Computed values

HgTiO3 (R-3c) was studied in PBEsol, where its computed Eg (direct) equals 1.419 eV.
SnSi (Pmma) (-3% equibiaxial strain in (010)) was studied in GFN1-xTB (tight binding), where its strain energy equals 14.38 meV atom⁻¹ and its mean in-plane stress σ∥ (positive = tensile) equals -2.509 GPa.
Measurements on CrCl2 (distorted rutile, Pnnm) find an ordered moment of 3.86 μB (for Cr). Within WC, CrCl2 (Pnn2) is found to have a largest local spin magnetic moment μ_spin of 3.261 Bohr magnetons.
W4S5Se3 (Pm) (ordering with Pm symmetry, 25% of pairs unlike) was studied in PBE+D3(BJ), where its density equals 8.551 g/cm3, its mean NN distance equals 2.439 Å, its unit cell dimension a equals 5.541 Å, its unit-cell parameter b equals 3.200 Å, its c equals 12.40 Å and its lattice parameter β (conventional cell) equals 90.01 °.
Within PBEsol, Al3Nb3N8 (Pm) is found to have a density of 4.232 g/cm3, a mean NN distance of 1.898 Å, a unit cell dimension a of 7.882 Å, a unit-cell parameter b of 3.296 Å, a c of 8.004 Å and a lattice parameter β (conventional cell) of 117.1 °.
WMo3Te8 (Pmm2) (+2% uniaxial strain along [001]) was studied in rev-vdW-DF2, where its distance from molybdenum to the furthest atom in its first coordination sphere equals 2.750 Å and its ⟨ε⊥⟩ equals -0.414 %.
Within MACE-MPA-0 (machine-learned potential), GaInSbAs (R3m) is found to have an average volume per atom of 30.2 Å3/atom.
alpha-AlLiO2 (-1.5% [0001] uniaxial strain, lateral dimensions fixed) was studied in rigid-ion Morse (force field), where its strain energy equals 1.578 meV atom⁻¹ and its uniaxial stress (+ tensile, − compressive) equals -4.309 GPa.